DFT results

## ordered Hf$_{0.5}$Zr$_{0.5}$O$_{2}$ (P2$_{1}$), $\mathrm{Se_{O}}$, an ordered alloy, on the 2a site with 2 Zr + 1 Hf + 1 O neighbours at a mean 2.21 Å
r2SCAN with HSE06 band edges results
remark: such peaks were too low in GaN
emission peak if radiative (electron capture at charge +2): 1.18 eV

## rocksalt-structured GaN with 8.33% of its cation sites taken by Ca and 4.17% by Nb, stress-free, one quasi-random Ga42Ca4Nb2N48 cell
r2SCAN+rVV10 results
mean Bader charge of Ga: 1.72 e
mean Bader charge of Nb: 2.49 e
mean Bader charge of Ca: 1.43 e
mean Bader charge of N: -1.72 e

## TS1 (Zr(OH)F$_{2}$-OZr(OH)$_{3}$ + HCl, Zr–O cleavage, ZrO$_{2}$ cluster model, aq.), 3 further explicit waters, etchant at 1 mol/L, its parts already together, a path on which the metal first binds the new group; at this point: Zr-Cl forms
ωB97M-V/SMD//B3LYP-D4 results
Zr-O Wiberg bond order (bond to the leaving group): 0.56
intrinsic atomic orbital charge on the central Zr: 1.88 e
intrinsic atomic orbital charge on the leaving O: -0.81 e
Zr-Cl Wiberg bond order (forming bond): 0.12

## single adatom of Ru on the Cu(100) substrate capped with one pseudomorphic Pd layer
transition-state theory on r2SCAN+rVV10 results
remark: not checked against measurements; the search for paths was incomplete; a lower site may have been missed; the adatom is metastable, as it's lower once it enters or rearranges the surface; the adatom is partly embedded, or the surface buckles under it; probably depends on the cell's size; the added element's arrangement is assumed; the prefactor is assumed, and may be tenfold off
rate per path of exchange with a surface atom (25 °C): 120000 s⁻¹
rate per path of exchange with a surface atom (100 °C): 3.8e+06 s⁻¹
rate per path of exchange with a surface atom (250 °C): 2e+08 s⁻¹
rate per path of exchange with a surface atom (400 °C): 1.7e+09 s⁻¹